Task: estimate the HSE06 result for Mn substituting for Mo (site 2 of 3) in TiNbMo6 (P4/mmm) (1 in 24).
Answer: substitution energy 2.6 eV